{"compound": "Rb2Hg2TeO6", "space_group": "C2/m, no. 12", "method": "HSE06", "calculated E_g (direct) [eV]": 1.94, "calculated band gap with SOC [eV]": 1.92, "calculated SOC-corrected minimum direct gap [eV]": 1.92}
{"compound": "Cs2HgSiTe4", "space_group": "I-42m, no. 121", "method": "r2SCAN+rVV10", "calculated E_g (direct) [eV]": 1.51, "calculated band gap with SOC [eV]": 0.93}
{"compound": "PbLuAuS3", "space_group": "Cmcm, no. 63", "method": "r2SCAN", "calculated E_g (direct) [eV]": 1.81, "calculated band gap with SOC [eV]": 1.20}
{"compound": "CsHgAl2Cl8", "space_group": "R-3, no. 148", "method": "HSE06", "calculated E_g (direct) [eV]": 3.63, "calculated band gap with SOC [eV]": 1.17}